{"formula": "(100)-oriented cubic Cs2NdIO6 surface", "sg": "No. 225", "xc": "r2SCAN+rVV10", "remark": "may be polar", "surface energy [J/m2]": 1.06}
{"formula": "orthorhombic Cs2CdI4", "sg": "Pnma", "case": "no spin", "xc": "r2SCAN+rVV10", "formation energy [eV/atom]": -1.34}
{"formula": "(10-17)-oriented zeta-Ti4N3 surface", "xc": "r²SCAN", "work function [eV]": 3.36}
{"formula": "orthorhombic Ba2ZnS3", "sg": "No. 62", "xc": "r²SCAN", "net magnetic moment [μB/atom]": 0.00}
{"formula": "YCu2Si2", "sg": "I4/mmm", "case": "spin-orbit: if heavy", "xc": "phonons alone in r2SCAN, at 300 K", "phonon-limited resistivity at 300 K [μΩ cm]": 9.70, "mean free path of electrons at 300 K in r2SCAN, with any correction for spin-orbit coupling [nm]": 17.7}
{"formula": "cubic Ca3CdO4", "sg": "No. 221", "xc": "r²SCAN", "volume [Å³/atom]": 13.6}
{"formula": "(111)-oriented cubic WO3 surface", "sg": "No. 227", "xc": "r²SCAN", "remark": "perhaps lowered by a distortion", "surface energy [J/m2]": 0.62}
{"formula": "monoclinic CaB2C16", "sg": "No. 8", "xc": "r²SCAN", "volume [Å³/atom]": 11.5}
{"formula": "CsBrCl2", "sg": "P63/mmc", "xc": "HSE06+D3", "net magnetic moment [μB/atom]": 0.00}
{"formula": "rhombohedral MgCN2", "sg": "No. 166", "xc": "HSE", "calculated least direct gap [eV]": 5.87, "density [g/cm³]": 2.45, "energy above competing phases [meV/atom]": -267}
{"formula": "hexagonal Zr10Sn3Te3", "sg": "No. 189", "case": "without spin polarization", "xc": "r2SCAN+rVV10", "formation energy [eV/atom]": -0.69}
{"formula": "hexagonal MgMo2CN2", "sg": "No. 194", "xc": "GGA-PBEsol", "formation energy [eV/atom]": -0.76}
{"formula": "tetragonal LiGe", "sg": "No. 141", "xc": "r2SCAN, from the optical spectrum", "plasma energy of the free electrons [eV]": 4.98}
{"formula": "monoclinic Sr2La2MgO4(O2)2", "sg": "No. 15", "xc": "r²SCAN", "net magnetic moment [μB/atom]": 0.00}
{"formula": "hexagonal Ba3ScTe5", "sg": "No. 193", "xc": "r2SCAN+rVV10", "density [g/cm³]": 5.89, "energy above competing phases [meV/atom]": 0, "cohesive energy [eV/atom]": 4.41, "states at Fermi level [per eV per atom]": 0.19}
{"formula": "triclinic Ni3MnO7", "sg": "No. 2", "xc": "r²SCAN", "remark": "the magnetic order is undecided", "largest atomic moment [μB]": 2.24, "magnetisation [T]": 0.12, "size of the spin polarisation at Fermi level [%]": 92, "lead of parallel spins over the best other order [meV per magnetic atom]": -7}